DFT results

* bare W(110) versus amorphous Si3N4 with 4.3 NH2 and 4.3 NH per nm², initial uptake of HfCl4 after the inhibitor C6H6 (100 Pa; a full layer wherever it stays), precursor at 10 Pa: transition-state theory on optB88-vdW//r2SCAN+rVV10 (no better than guessing on published processes) (remark: r2SCAN+rVV10 missed its lab check on sticking probabilities; first steps on ideal surfaces, not a film's selectivity; one patch of a glass that a learned potential made; the limits are for a further step that takes 1 s or no time; the slab has a lower form; this approach missed its lab check on selectivity; uptake on Si3N4 may be too high; uptake on W(110) is rough) lower limit of log10 of the uptake rate on W(110) over that on Si3N4 (150 °C) -13.7, lower limit of log10 of the uptake rate on W(110) over that on Si3N4 (250 °C) -14.5, lower limit of log10 of the uptake rate on W(110) over that on Si3N4 (350 °C) -15.0, upper limit of log10 of the uptake rate on W(110) over that on Si3N4 (150 °C) -1.4, upper limit of log10 of the uptake rate on W(110) over that on Si3N4 (250 °C) -2.1, upper limit of log10 of the uptake rate on W(110) over that on Si3N4 (350 °C) -2.5